Calculated properties

HSE06 (partly with r2SCAN force constants) + T-matrix and Boltzmann transport run on beta-gallium oxide, point defect Cl_O, 3-fold O site (2 Ga_oct neighbors), q = +1, no phonon-carrier scattering, isotropic average (remark: the same calculation in r2SCAN missed its lab check on dopants that give free carriers; the defect's scattering is probably a little low) finished: lattice thermal conductivity at 300 K (1e17 defects/cm³) = 16.2 W/(m K), lattice thermal conductivity at 300 K (1e18 defects/cm³) = 16.2 W/(m K), lattice thermal conductivity at 300 K (1e19 defects/cm³) = 16.1 W/(m K), lattice thermal conductivity at 300 K (1e20 defects/cm³) = 14.7 W/(m K), lattice thermal conductivity at 300 K (1e21 defects/cm³) = 9.99 W/(m K)
harmonic transition-state theory on optB88-vdW//rev-vdW-DF2 run on the reaction IrF5* → IrF4* + F* on Al/Ir-terminated IrAl(110) (remark: the same calculation in rev-vdW-DF2 missed its lab check on barriers) finished: log10 of the forward rate constant in s⁻¹ (200 °C) = 9.8, log10 of the forward rate constant in s⁻¹ (300 °C) = 10.4, log10 of the forward rate constant in s⁻¹ (400 °C) = 10.8, log10 of the backward rate constant in s⁻¹ (300 °C, per site at unit coverages) = -1.2
r²SCAN run on a-InGaO (In:Ga = 1:1), O atom (bonded to 1 In and 2 Ga; 2.62 Å from the defect) at an O vacancy (charge 0; the missing O was bonded to 3 Ga; nearest metals Ga at 1.5 Å, Ga at 1.7 Å, Ga at 2.5 Å, In at 3.0 Å and Ga at 3.3 Å) (remark: not checked against measurements; a learned potential made the glass; with the core hole its sign may differ) finished: initial-state O 1s binding-energy shift (relative to its element's mean in the defect-free film) = -0.03 eV, initial-state O 1s binding-energy shift (relative to the same atom without the defect) = -0.19 eV
ωB97M-V/SMD//B3LYP-D4 run on the aqueous cleavage of the Si-Cl bond of SiCl2(OH)-Cl by F⁻, 3 further explicit waters, etchant at 1 mol/L, associative path (remark: this method missed its lab check; the change with temperature is unreliable) finished: Gibbs energy barrier at 80 °C (largest rise from the reactants or any minimum reached first) = 45.2 kJ/mol, log10 of the Eyring rate per bond in s⁻¹ (80 °C, 1 mol/L of etchant) = 6.2
transition-state theory on rev-vdW-DF2//r2SCAN+rVV10 run on amorphous Si2N2O functionalized with NH2 at 1.7/nm², OH at 3.4/nm² and NH at 3.4/nm², reaction Ru(tmm)(CO)3 → Ru(tmm)(CO)2* + CO (Ru(tmm)(CO)3 = tricarbonyl(trimethylenemethane)ruthenium), 1.18 nm² slab cell, gas phase at 10 Pa (remark: not checked against measurements; its edge-sharing tetrahedra may be unusually reactive; one patch of a glass that a learned potential made; the slab has a lower form; with estimated vibrations) finished: Arrhenius activation energy of desorption of the gaseous product (250 °C) = 0.17 eV, log10 of the rate constant of desorption of the gaseous product in s⁻¹ (250 °C) = 11.8
ωB97M-V//ωB97X-D3(BJ) run on gaseous RhO, name: rhodium monoxide (remark: not checked against measurements) finished: vertical ionization energy = 8.67 eV, adiabatic ionization energy = 8.60 eV
ωB97X-D3(BJ) run on gaseous GaMePh⁺, singlet, cation of: methyl(phenyl)gallium finished: shortest Ga-C distance (center to ligand) = 1.884 Å, longest Ga-C distance (center to ligand) = 1.907 Å, C-Ga-C angle = 180 degrees
PBE0-D3(BJ)//ωB97X-D3(BJ) run on gas-phase dissociative electron attachment e⁻ + AlCl2(OPh) → AlCl(OPh) + Cl⁻ (remark: not checked against measurements) finished: thermochemical threshold energy at 0 K = 1.35 eV
r²SCAN run on boron carbide in Cm, #8, point defect Si_i (remark: the spin is unsure; a lower state may be missing; the guest may have taken a host atom's site) finished: unpaired electrons (charge 0) = 0.0, unpaired electrons (charge -2) = 0.0
r²SCAN run on low-density a-InGaZnO4 model with ρ = 4.75 g·cm⁻³, O atom (bonded to 3 In; 3.14 Å from the defect) at an O vacancy (charge +2; the missing O was bonded to 2 In and 1 Zn; nearest metals In at 2.2 Å, Zn at 2.3 Å, In at 2.4 Å, Ga at 3.2 Å and In at 3.5 Å) (remark: such values missed their lab check; a learned potential made the glass; includes a lasting rearrangement of the glass) finished: quadrupole coupling C_Q of ¹⁷O = 5.80 MHz, field-gradient asymmetry η = 0.62
r2SCAN+rVV10 run on polar o-Hf0.5Zr0.5O2 with 12.5% of the cations replaced by Yb and 3.12% of the O sites left vacant as compensation, no applied stress, one SQS realization with cell contents Hf14Zr14Yb4O62 finished: density = 8.330 g/cm³, effective polar phonon frequency = 287 cm-1
r2SCAN+rVV10 run on Al_4/α-cristobalite SiO2(101), F coverage 4.9 per nm² (remark: this method missed its lab check; reactions weren't searched for, so a lower one may exist) finished: energy of a form that breaks surface bonds, relative to the lowest intact form = -1.29 eV